First-principles data

At the r2SCAN meta-GGA level, a (100)-oriented surface of Ba2O in P4/nmm, #129 (5.1 Å slab) shows a WF of 2.1 eV.

According to r2SCAN+rVV10, the (110) surface of NbFeIrAl in F-43m (6.4 Å film) has a WF of 4.6 eV.

According to r2SCAN meta-GGA, a film with its surfaces parallel to the (001) planes of Mo2Ta5 (parent-cubic {310} orientation, thickness of about 14 Å, with replacement of the outermost tantalum by niobium) has a WF of 3.6 eV.

According to r2SCAN meta-GGA, a (010)-oriented surface of HfMoN2 in Pnma, #62 (7.5 Å slab) has a WF of 4.0 eV.